Simulation summary

PBE predicts that K2(NH3)H2 (space group P-1) has a formation energy with respect to competing phases of 13 meV/atom.
r²SCAN+U+rVV10 predicts that tetragonal CsBaCrF5 (space group I4/mmm) has a formation energy with respect to competing phases of 98 meV/atom.
r2SCAN gives cubic Co3PtN (space group Pm-3m) a formation energy with respect to competing phases of 58 meV/atom and a density of states at the Fermi level of 0.86 per eV per atom.
HSE06 gives zabuyelite (Li2CO3) (space group C2/c) a formation energy with respect to competing phases of 8 meV/atom.
r2SCAN predicts that rhombohedral Pt3B2 (space group R-3c) has a formation energy with respect to competing phases of 10 meV/atom.
r²SCAN+rVV10 predicts that triclinic CsC2N3 (space group P1) has a formation energy with respect to competing phases of -6 meV/atom.
r²SCAN+rVV10 gives monoclinic ZrNI (space group P2_1/c) a formation energy with respect to competing phases of -132 meV/atom.
r²SCAN+rVV10 gives monoclinic RbRuBrF5 (space group P2_1/m) a formation energy with respect to competing phases of 28 meV/atom.